Calculated properties

With HSE, we obtain for HfTaAl (space group P63/mmc) (on the lattice of TiTaAl) a DOS near EF (about ±0.2 eV) of 0.215 states/eV per atom.